gaseous TeI3, name: tellurium triiodide | binary-encounter-Bethe (BEB) theory on Hartree-Fock orbitals with an ωB97M-V threshold (remark: not checked against measurements) | peak total electron-impact ionization cross section 20.4 Å² | electron energy at the peak of the ionization cross section 53 eV
reaction MoO(PhEt)* → Mo(PhEt)* + O* on Mo(321), PhEt: ethylbenzene | optB88-vdW//rev-vdW-DF2 (remark: the same calculation in rev-vdW-DF2 missed its lab check) | activation barrier from the adsorbed reactant 0.97 eV
(0001) face of SiC (4H polytype) bearing one OH per uppermost Si atom, N atom (in C8H26N4Zr; bonded to 2 C and Zr; one of 2 alike) of reacted Zr(NMe2)4 (turned into C8H26N4Zr (with H2 from the slab, on O)), surface concentration Γ = 1.02 nm⁻² | PBEsol ΔSCF on r²SCAN+rVV10 geometries (remark: not checked against measurements; an idealized termination; other products may be lower) | core-level N 1s binding-energy shift (relative to N bonded to 2 C and Zr in gaseous Zr(NMe2)4) -0.43 eV
a-In–Ga–Zn–O with cation ratio In:Ga:Zn = 5:1:3, Zn atom (neighbours O at 2.02, 2.03, 2.10, 2.16 and 2.42 Å; H at 1.74 Å; nearest metal Zn at 2.98 Å; 1.74 Å from the defect) at interstitial H (charge 0; as H on metal; nearest metals Zn at 1.7 Å, In at 2.7 Å, In at 2.9 Å, Zn at 2.9 Å and In at 3.5 Å) | r2SCAN (remark: a learned potential made the glass; the structure isn't a minimum in HSE06; this form is never the stable one in HSE06) | net s spin on the atom (in its PAW sphere) -0.001 electrons | net p spin on the atom (in its PAW sphere) 0.014 electrons | net d spin on the atom (in its PAW sphere) 0.069 electrons
β-Si3N4(0001) with 6.0 NH2/nm² and 6.0 NH/nm², band of the C-H stretch of CH3 bonded to N (mixed with the symmetric C-H stretch of CH3 bonded to N; the 3rd highest in wavenumber of 3 such; 2 modes per cell) at the reacting site after the step N-H* + Hf(NMe2)4 → N-Hf(NMe2)3* + HNMe2, 1.5 nm² surface cell | r²SCAN+rVV10 (remark: such values missed their lab check in r2SCAN+rVV10; the product may have lower forms) | harmonic wavenumber of the band's lowest mode 2880 cm-1 | harmonic wavenumber of the band's highest mode 2902 cm-1 | harmonic wavenumber (as seen by a field normal to the surface) 2880 cm-1 | harmonic wavenumber (as seen by a field parallel to the surface) 2893 cm-1
ordered Hf0.5Zr0.5O2 (P-1), Zr-site Na (Na(Zr)), alloy with ordered site occupancies | HSE06 (remark: the host's gap may be too narrow) | transition level above valence band (+1/0) 0.74 eV | transition level below conduction band (+1/0) 4.71 eV | transition level above valence band (0/-1) 1.52 eV | transition level below conduction band (0/-1) 3.93 eV | transition level above valence band (-1/-3) 1.63 eV | transition level below conduction band (-1/-3) 3.82 eV
interstitial Cu in amorphous Ge2As3Se5, defect charge -1, EF at mid-gap, mean over cells (lowest-energy site in each) | DD-PBE0 on r²SCAN geometries (remark: not checked against measurements; a learned potential made the glass; the guest binds to a flaw of the glass in some cells; the glass settled further in some cells) | solution energy (against a free Cu atom) -2.79 eV
isolated slab with 8 metal-atom layers built from bulk ferroelectric Pca21 HfO2 in the (110) orientation, polar c axis, 1 O replaced with F (2 F per O) on each face of a 36 Å² surface cell | r²SCAN+rVV10 (remark: not checked against measurements) | mean bond length in cation layer 1 (counted from the surface, mean of both faces) 2.071 Å | mean bond length in cation layer 2 (counted from the surface, mean of both faces) 2.122 Å | mean bond length in cation layer 3 (counted from the surface, mean of both faces) 2.125 Å | mean bond length in cation layer 4 (counted from the surface, mean of both faces) 2.129 Å
(101) surface of α-cristobalite SiO2 with 4.9 Q³ silanols/nm², band of the bend of OH bonded to Si (the higher in wavenumber of 2 such; one mode per cell) at the reacting site after the step O-SiH3* + H2O → O-SiH2(OH)* + H2 (earlier: SiH3(NiPr2) binds at O-H and loses NiPr2 as HNiPr2), 1.6 nm² surface cell | r²SCAN+rVV10 (remark: such values missed their lab check in r2SCAN+rVV10; the product may have lower forms) | harmonic wavenumber 1094 cm-1 | harmonic wavenumber with D in place of H 808 cm-1
GaN (P63mc) with O on 6.25% of the N sites (2.7×10²¹ cm⁻³), periodic array of neutral dopants, at the undoped r2SCAN lattice, no spin-orbit coupling | TASK on r²SCAN geometries (remark: not checked against measurements) | calculated band gap of the undoped host 2.987 eV
loss of one H atom from adsorbed CH3NHCCH2 to the Ru(0001) surface, leaving CH2CNHCH2* and H* | rev-vdW-DF2 (remark: not checked against measurements) | reaction energy (each species adsorbed separately) -0.20 eV
electron-induced dipolar dissociation of gaseous RuOBr3 into Br⁻ and RuOBr2⁺ | r²SCAN-D4//ωB97X-D3(BJ) (remark: not checked against measurements) | thermochemical threshold energy at 0 K 8.05 eV